DFT results

According to PBEsol, HfPd₃Se₅ [R3, No. 146] has an elastic constant C33 of 99.92 GPa, an elastic constant C44 of 57.12 GPa, a Hill-averaged Poisson ratio of 0.341, a polycrystalline longitudinal sound velocity of 4.090 km/s, a transverse sound velocity vt of the polycrystalline aggregate of 2.009 km/s and a θD from the mean sound velocity of 252.0 K.
At the PBEsol level, HfNb₃CN₃ [I4mm, No. 107] shows an elastic constant C33 of 628.1 GPa, an elastic constant C44 of 116.7 GPa, a Hill-averaged Poisson ratio of 0.273, a polycrystalline longitudinal sound velocity of 7.419 km/s, a transverse sound velocity vt of the polycrystalline aggregate of 4.148 km/s and a θD from the mean sound velocity of 620.5 K.
According to PBEsol, Al₃Pd₂CuZr₃ [P-62m, No. 189] has an elastic constant C33 of 146.5 GPa, an elastic constant C44 of 90.09 GPa, a Hill-averaged Poisson ratio of 0.344, a polycrystalline longitudinal sound velocity of 5.508 km/s, a transverse sound velocity vt of the polycrystalline aggregate of 2.686 km/s and a θD from the mean sound velocity of 349.5 K.
According to PBEsol, RuBaP [P4/nmm, No. 129] has an elastic constant C33 of 32.22 GPa, an elastic constant C44 of 5.19 GPa and a Hill-averaged Poisson ratio of 0.256.
At the LDA level, ZrSc₂CdO [P4/mmm, No. 123] shows an elastic constant C33 of 274.6 GPa, an elastic constant C44 of 69.99 GPa, a Hill-averaged Poisson ratio of 0.247, a polycrystalline longitudinal sound velocity of 6.180 km/s, a transverse sound velocity vt of the polycrystalline aggregate of 3.582 km/s and a θD from the mean sound velocity of 464.2 K.
According to PBEsol, WZr₄ [I4/m, No. 87] has an elastic constant C33 of 196.6 GPa, an elastic constant C44 of 39.03 GPa, a Hill-averaged Poisson ratio of 0.327, a polycrystalline longitudinal sound velocity of 4.287 km/s, a transverse sound velocity vt of the polycrystalline aggregate of 2.175 km/s and a θD from the mean sound velocity of 264.3 K.
According to PBEsol, CuAuPd₄ [P4/mmm, No. 123] has an elastic constant C33 of 220.1 GPa, an elastic constant C44 of 85.28 GPa, a Drude ħω_p (rms average over x, y and z) of 5.822 eV, a free-carrier plasma energy in the ab plane of 6.023 eV, a c-axis Drude plasma frequency of 5.397 eV and a bulk resistivity × MFP, directional mean of 7.229 10⁻¹⁶ Ω m².
According to PBEsol, GaNiSrGe₂ [I4mm, No. 107] has an elastic constant C33 of 142.6 GPa, an elastic constant C44 of 42.70 GPa, a Drude ħω_p (rms average over x, y and z) of 4.331 eV, a free-carrier plasma energy in the ab plane of 4.129 eV, a c-axis Drude plasma frequency of 4.709 eV and a bulk resistivity × MFP, directional mean of 18.67 10⁻¹⁶ Ω m².